First-principles data

* reaction RuCp2* → Ru(cyclo[CCHCHCHCH])(Cp)* + H* on Ru(0001) precovered with 7.5 NH per nm², A = 1.59 nm²: harmonic transition-state theory on r2SCAN+rVV10//rev-vdW-DF2 (remark: the same calculation in rev-vdW-DF2 missed its lab check on clean surfaces' barriers; any barrier to entering the layer is left out; may be too fast, as any rise to the separated fragments isn't counted) log10 of the reactive sticking probability at 300 °C, assuming no blocking by the layer 0.0
* decomposition of surface-bound NH3 to surface-bound NH2 and H on Mo(110) with 7.1 coadsorbed F atoms per nm², A = 1.12 nm²: harmonic transition-state theory on RPBE//rev-vdW-DF2 (remark: the barrier may be too high, as the path starts above the reactants' lowest state; the layer rearranges into a higher form than its reference, and a lower one may exist; any barrier to entering the layer is left out) log10 of the reactive sticking probability at 300 °C, assuming no blocking by the layer -8.6
* the reaction Rh(acac)3* → Rh(CH3C(O)CHC(CH2)O)(acac)2* + H* on Rh(111) precovered with 10.2 Si per nm², 1.57 nm² cell, acac: acetylacetonate: harmonic transition-state theory on RPBE//rev-vdW-DF2 (remark: the barrier may be too high, as the path starts above the reactants' lowest state; the surface itself rearranges; may be too fast, as any rise to the separated fragments isn't counted) log10 γ at 300 °C, γ = reaction probability per gas-surface collision -27.9